compound & space group & method & remark & result \\
\hline
Al$_{4}$Co$_{5}$La$_{2}$Pt & Cmmm, orthorhombic & r2SCAN & doubtful: the cell and its end members may not have kept one structure & energy of mixing from LaPt3Al2 and LaCo3Al2 in the P6/mmm structure -11.30 meV/atom \\
Au$_{2}$I$_{4}$RbTl & I222, orthorhombic & r2SCAN+D3(BJ) & - & energy of formation -0.81 eV per atom \\